r²SCAN+D3(BJ)-ATM gives S4 Se4 Sn2 Ti1 Zr1 (C2/m) a formation energy per atom of -0.96 eV atom⁻¹.